Calculations on orthorhombic Ga2Rh2U in Fmmm, #69 with DFT-r2SCAN yield a density of states within about 0.4 eV of the Fermi level of 0.650 states/eV per atom and a largest spin moment on one atom of 2.493 μB.